We ran HSE06 on a defect pair of a substitutional nitrogen impurity and oxygen at an interstitial site in Si (charge 0, spin 1/2, about C1 symmetry, nucleus: Si with 4 Si at 2.35 to 2.36 Å, 5.81 Å from the atom with the most spin) and found that its net spin on the atom (in its Voronoi cell) is 0.018 electrons, its net s spin on the atom (in its PAW sphere) is 0.002 electrons and its net p spin on the atom (in its PAW sphere) is 0.006 electrons.